DFT results

* Si(100)-(2×1), with one H on each dimer atom versus amorphous SiO2 with 4.1 OH per nm², initial uptake of tricarbonyl(trimethylenemethane)ruthenium after the inhibitor trimethoxy(propyl)silane (100 Pa; a layer with a one-molecule gap in each cell wherever it stays), precursor at 10 Pa: transition-state theory on optB88-vdW//r2SCAN+rVV10 (no better than guessing on published processes) (remark: r2SCAN+rVV10 missed its lab check on sticking probabilities; first steps on ideal surfaces, not a film's selectivity; one patch of a glass that a learned potential made; the limits are for a further step that takes 1 s or no time; the reference surface relaxed to a lower form; the slab has a lower form; this approach missed its lab check on selectivity; uptake on H-terminated Si is rough) lower bound on log10 of the ratio of the uptake rate on H-terminated Si to that on SiO2 at 250 °C -4.4, lower bound on log10 of the ratio of the uptake rate on H-terminated Si to that on SiO2 at 350 °C -3.7, upper bound of log₁₀ of the uptake rate on hydrogen-terminated silicon relative to SiO2 at 250 °C -0.3, upper bound of log₁₀ of the uptake rate on hydrogen-terminated silicon relative to SiO2 at 350 °C -0.2